DFT results

In2HfTi2Mo4S14 (P312, trigonal) was studied in GGA-PBEsol, where its volume equals 23 Å³ per atom.
Within r²SCAN+rVV10, Ga3S4 (P-1) is found to have a magnetic moment of 0.0 μB/atom.
MnCoNi5Al3 (R3m, rhombohedral) was studied in r2SCAN meta-GGA, where its G equals 75 GPa and its elastic modulus (E) equals 196 GPa.
Within PBEsol+DMFT at 600 K with a fixed double counting, paramagnetic, Ti2VFe3 (P63/mmc) (double counting: fixed, bands: pbesol, kelvin: 600) is found to have a PM-state E_gap (DMFT) of 0.0 eV, a DMFT mass enhancement 1/Z of 1.42, a DMFT electronic specific heat coefficient per formula unit of 25.5 mJ/(mol K²), a maximum persistent local magnetic moment along one axis in the paramagnetic state (DMFT) of 0.38 Bohr magnetons and a highest DMFT-calculated instantaneous local moment along the quantization axis of 1.84 Bohr magnetons.
Within r2SCAN meta-GGA, Zn2InNbN4 (Pmn21, orthorhombic) is found to have a volume of 13 Å³ per atom.
Within r²SCAN+U, CaYTi2O6 (Pc, monoclinic) is found to have a G of 90 GPa and an elastic modulus (E) of 232 GPa.
Within r²SCAN+rVV10, BaLuAgTe3 (P21/m, monoclinic) is found to have a calculated E_g of 0.9 eV.
Al2Mo4O9 (P-3, trigonal) was studied in r²SCAN+U, where its G equals 93 GPa and its elastic modulus (E) equals 243 GPa.
Within r2SCAN meta-GGA, TiVN2 (R-3m, rhombohedral) is found to have a bulk elastic modulus of 271 GPa.
Mn4GaGeW2O12 (P-1, triclinic) was studied in r²SCAN+U, where its magnetic moment equals 0.0 μB/atom.
Within r2SCAN meta-GGA, Cs2CuNbS4 (Imm2) is found to have a volume of 31 Å³ per atom.
YCu3O3 (P2/c, monoclinic) was studied in r2SCAN meta-GGA, where its calculated E_g equals 1.2 eV.
Within GGA-PBEsol, MnIrGa2 (I4/mmm, tetragonal) is found to have a largest site-resolved magnetic moment of 2.88 Bohr magnetons, a saturation magnetization of 0.00 T, a magnitude of the spin polarization at the Fermi level of 0.00 % and an energy gain of the FM state over the most stable alternative spin configuration of -172 meV per magnetic atom.
SrV3NSe4 (P-1, triclinic) was studied in r2SCAN meta-GGA, where its largest site-resolved magnetic moment equals 1.65 Bohr magnetons, its saturation magnetization equals 0.00 T and its energy gain of the FM state over the most stable alternative spin configuration equals -26 meV per magnetic atom.
WMoFe2 (R3m, rhombohedral) (double counting: fixed, bands: pbesol, kelvin: 600) was studied in PBEsol+DMFT at 600 K with a fixed double counting, paramagnetic, where its PM-state E_gap (DMFT) equals 0.0 eV, its DMFT mass enhancement 1/Z equals 1.83, its DMFT electronic specific heat coefficient per formula unit equals 28.3 mJ/(mol K²), its maximum persistent local magnetic moment along one axis in the paramagnetic state (DMFT) equals 0.96 Bohr magnetons and its highest DMFT-calculated instantaneous local moment along the quantization axis equals 2.05 Bohr magnetons.
Within r2SCAN meta-GGA, Sr2NdOsO6 (C2/m) (remark: 4f levels left out) is found to have a calculated E_g of 1.1 eV.